{"formula": "a shorted capacitor of tetragonal (P4mm) PbTiO3 (001) on SrO-ended SrRuO3(001) and under Al(001)", "case": "17 cation planes thick, ending in TiO2, cubic perovskite SrRuO3 and fcc Al strained to fit the film, abrupt single-domain model, polarized away from the top interface", "xc": "LDA on r2SCAN+rVV10 geometries", "remark": "not checked against measurements; an electrode reconstructed; carriers spilled into the film in r2SCAN+rVV10, so barriers and fields reflect a pinned band edge, not the interface", "out-of-plane internal field E_int in the film (positive if parallel to the polarization) [MV/cm]": -0.2}
{"formula": "short-circuited Au(111)/ZrO₂(111)/Au(111) capacitor with the film in the ferroelectric Pca2_1 phase", "case": "film: 6 cation layers, single domain, electrodes: FCC Au strained to film, interfaces: abrupt, polarization reference: cubic fluorite", "xc": "r2SCAN+rVV10", "remark": "not checked against measurements; the electrode is strained by up to 6.8%; an electrode reconstructed", "out-of-plane internal field E_int in the film (positive if parallel to the polarization) [MV/cm]": -2.1}
{"formula": "ferroelectric Pca2_1 HfO₂(001) film sandwiched between W(110) electrodes under short-circuit conditions", "case": "8 cation planes thick, bcc W strained to fit the film, abrupt single-domain model, polarization counted from cubic fluorite, with 1/2 O added and 1/2 H added for each outermost cation at its top interface, polarized away from the top interface", "xc": "PBEsol on r2SCAN+rVV10 geometries", "remark": "not checked against measurements", "out-of-plane internal field E_int in the film (positive if parallel to the polarization) [MV/cm]": 1.8}
{"formula": "TaN/o-Hf₀.₅Zr₀.₅O₂/TaN stack in short circuit ((001)-oriented Pca2_1 film, Ta-terminated (111) electrodes)", "case": "8 cation planes thick, ordered alloy, rock-salt TaN strained to the film, abrupt single-domain model, polarization relative to cubic fluorite, 1/2 O removed per outermost cation at the top interface, polarized away from the top interface", "xc": "LDA on r2SCAN+rVV10 geometries", "remark": "not checked against measurements; an electrode reconstructed", "out-of-plane internal field E_int in the film (positive if parallel to the polarization) [MV/cm]": 3.0}